Fm-3m Au(111) on R-3c NaNO3(0001) by r²SCAN+rVV10 → shortest distance across 2.74 Å, interface dipole 0.916 eV